Within HSE06+D3, AgHS in Aem2 (biaxially strained by -0.75% in the (100) plane) is found to have a longest distance from Ag to its first shell of neighbours of 2.368 Å and a strain normal to the (100) plane of 1.282 %.

silver(II) fluoride in P2₁/c (biaxially strained by +1% in the (001) plane) was studied in GGA-PBEsol, where its longest distance from Ag to its first shell of neighbours equals 2.087 Å and its strain normal to the (001) plane equals -1.895 %.